Calculated properties

- CoAuF6 (P-1): r2SCAN+U+rVV10 energy above the convex hull 14 meV per atom, theoretical density 5.89 g/cc, formation energy E_f calculated with spin–orbit coupling (SOC) -1.624 eV per atom
- Bi3Co3Nb2Mg (Cc): r²SCAN energy spacing of the two uppermost valence bands 0.02 eV
- K4GeO3(NH2)2 (P21/c): r²SCAN energy above the convex hull 1 meV per atom, E_coh 3.57 eV per atom, theoretical density 2.51 g/cc
- TiCu3CsS4 (P2_1/m): r²SCAN m_h* along b 0.80 m0, hole effective mass at 2° from the a axis 1.0 m0, m* of holes at 2° from the normal to (001) 25 m0
- VBaAs2O8 (P2_1/c): r2SCAN+U compression modulus 49 GPa
- VZr11O24 (P1): r2SCAN+U volume magnetization μ_0M 0.028 T
- Pd9Mg2Sb (P4/mmm): r²SCAN (remark: metallic, and in good metals electrons carry most of the heat) K/G 3.53, longitudinal sound velocity 4.53 km/s, shear wave velocity 2.05 km/s, v_m 2.32 km/s, Θ_D 276 K, minimum phonon thermal conductivity 0.77 W/m·K
- Sc4GeN3 (P63/mmc): r²SCAN mean Sc Bader volume 9.4 Å3, mean Ge Bader volume 25.8 Å3, mean N Bader volume 14.3 Å3